Simulation summary

According to rev-vdW-DF2, the reaction cyclo[C(CH2CH3)(O)CHCHCHCHCH]* → cyclo[C(CH2CH3)(O)CHCCHCHCH]* + H* on Ru(0001) (remark: not checked against measurements) has a reaction energy (each species adsorbed separately) of 0.30 eV.
According to rev-vdW-DF2, the H-transfer step from adsorbed CNH to the Mo(110) surface, CNH* → CN* + H* (remark: not checked against measurements) has a reaction energy (each species adsorbed separately) of -0.74 eV.
According to r2SCAN+rVV10//rev-vdW-DF2, the reaction IrO(cod)* → Ir(cod)* + O* on Ir(111) (cod: 1,5-cyclooctadiene) (remark: this method puts whole depositions too far uphill) has a reaction energy (each species adsorbed separately) of -0.28 eV.
At the rev-vdW-DF2 level, MoO(NH2)Cl* dissociation to MoO(NH2)* and Cl* on the Mo/N termination of β-Mo2N(001) (remark: this method puts whole depositions too far uphill) shows a reaction energy (each species adsorbed separately) of -0.25 eV.